r2SCAN meta-GGA gives the cesium barium magnesium fluoride Cs3BaMg2F9 (P-3m1) a convex hull distance ΔE_hull of 44 meV atom⁻¹, a cohesive energy (E_coh) of 4.55 eV per atom and a crystal density of 4.81 g/cm^3.